- beta-gallia in C2/m, substitutional zinc impurity at the gallium site next to a substitutional silicon impurity at the gallium site, charge +1, spin 1/2, on the Ga site with 4 O at a mean 1.84 Å and the Ga site with 4 O at a mean 1.84 Å, about C1 symmetry, nucleus: Ga with 4 O at 1.82 to 1.87 Å, 3.25 Å from the atom with the most spin: hybrid DFT (HSE06) (remark: the sign means little, as η is near 1) ⁶⁹Ga quadrupole coupling constant 19.4 MHz, η<sub>Q</sub> 0.91